Calculated properties

| Compound | Symmetry | Method | Remark | Bulk modulus [GPa] |
|---|---|---|---|---|
| InGa3TeSe3 | Cm | rVV10 | - | 28 |
| Ca2SrF6 | P-31m, trigonal | LDA | - | 60 |
| GaY3N | Pm-3m, cubic | PBEsol | - | 96 |
| VGeW | I4mm, tetragonal | PBEsol | - | 223 |
| AlIn2ScN4 | R-3m, rhombohedral | PET-MAD-S 1.6 (machine-learned potential) | - | 214 |
| Mo2PtAg | Pmm2 | SevenNet-0 (machine-learned potential) | - | 229 |
| HfRu2Sb | P4/mmm | PBEsol | - | 213 |
| Pb2Mo | I4/mcm, tetragonal | HSE06 | - | 111 |
| SrBa3Cl4Br4 | I4mm, tetragonal | PET-OMAD-S (machine-learned potential) | - | 31 |
| SnSr3BaGe3 | Pmm2, orthorhombic | PET-MAD-S 1.6 (machine-learned potential) | - | 37 |
| TlHHfF6 | P1, triclinic | SevenNet-0 (machine-learned potential) | - | 10 |
| PdTiZr | P4/nmm, tetragonal | HSE06 | - | 140 |
| InAgAu | F-43m, cubic | PBEsol | - | 88 |
| Pt2FePd5 | I4/mmm | PBEsol | - | 223 |
| AgIn2Au | I4mm | PET-OMAD-S (machine-learned potential) | - | 68 |
| Al2InAs2Sb | Cm, monoclinic | MACE-MPA-0 (machine-learned potential) | - | 56 |
| Pt3HfMg2 | P4/mmm, tetragonal | PBEsol | - | 150 |
| Al2SiTe | I-42d, tetragonal | LDA | - | 59 |
| Lu2BaO3 | P-3m1, trigonal | r2SCAN | - | 80 |
| TiZrZn2O6 | R3, rhombohedral | SevenNet-l3i5+D3(BJ) (machine-learned potential) | - | 182 |
| SrMgCu2As2 | P-3m1 | PBEsol | - | 71 |
| MgGaAsO | Pca21 | PBEsol | - | 81 |
| ZnCd2MgO4 | P3m1, trigonal | PET-MAD-S 1.6 (machine-learned potential) | - | 115 |
| AlCu2Co2 | I4/mmm, tetragonal | r2SCAN | doubtful: it relaxed to a cell whose proportions differ from the given one's by over 8% | 159 |